DFT results

According to hybrid DFT (HSE06), RbMnGeBr$_5$ [C2/c, No. 15] has a calculated band gap of 3.17 eV.